crystal & symmetry & theory & remark & top zone-centre optical mode [cm⁻¹] \\
\hline
LiTl$_2$AlF$_6$ & Fm-3m, #225 & DFT-PBEsol & without LO-TO splitting & 526 \\